Calculated properties

formula  case  functional  remark  result
monoclinic hafnia  Hf-site Y paired with interstitial Li (Y_{Hf}–Li_{i}), charge 0, atom: Y with 7 O at 2.16 to 2.38 Å, part of the defect  DFT-r2SCAN  -  ground-state Bader charge of Y 2.23 e
Cl on O's site in amorphous In-Ga-Zn oxide (In:Ga:Zn = 2:3:1)  mean over sites  DD-PBE0  a learned potential made the glass; not checked against measurements; a lower hop is often missed; one hop doesn't show how mobile it is; the sites that gave a value needn't be typical  lowest barrier to a single site-to-site hop of Cl, q = +1 1.29 eV